Simulation summary

formula; symmetry; case; method; remark; theoretical bandgap narrowing [eV]; valence band maximum relative to that of the perfect crystal [eV]; conduction band offset relative to the perfect crystal (positive upward) [eV]
AlSb; F-43m; coherent twin boundary on (111), a rotation twin, under 3% compressive strain along the plane's normal, counting the work against that constant stress, repeated every 34 Å; DFT-r2SCAN; "not checked against measurements; a shift away from the gap comes only from the repetition"; 0.002; -0.003; -0.005